* antifluorite Mg2Si(1 1 0) surface, 4.5 Å thin film: HSE calculated Eg (direct) 1.113 eV; vs experiment: bulk Mg2Si (fluorite, Fm-3m): smallest direct gap = 2.1 eV (Γ15 to Γ1 transition, from optical spectra)
* Ru2FeSi (Fm-3m), (110) surface, 6.3 Å film: r²SCAN net magnetization 1.06 μB per atom
* AgAl(11-20) surface (R-3m, #166), 7.4 Å thin film: GGA-PBE E_surf 0.80 J m⁻²
* TaNbAsP(0 1 0) surface (Pc, #7), 4.8 Å thin film: RPBE (remark: doubtful: it includes the strain energy of another functional's geometry) E_surf 1.46 J m⁻²